Computed values

When the 6-cation-layer unsupported (101) slab of anatase TiO2 (space group I41/amd) (2×1 in-plane supercell, bare slab, 1 Mg replacing Ti plus 1 O vacancy in a 39 Å² cell, dopants in the film's middle layers) is calculated with r2SCAN on r2SCAN+rVV10 geometries (remark: not checked against measurements), the solution energy (taking up rock-salt MgO and giving off rutile TiO2) is 1.457 eV per Mg and the magnitude of the change on doping in the vacuum-level step is 0.06 eV.
We ran one-shot HSE06 on r2SCAN+rVV10 orbitals and geometries on an unsupported (100) nanosheet comprising 6 cationic layers of orthorhombic Pca21-ZrO2 (P ∥ c, bare 1×2 slab cell, 1 Mg-for-Zr substitution(s) and 1 O vacancy per 51 Å², dopants mid-film) (remark: not checked against measurements; the doped film is only metastable; includes a rearrangement of a face) and found that its solution energy (taking up rock-salt MgO and giving off monoclinic ZrO2) is 1.458 eV per Mg.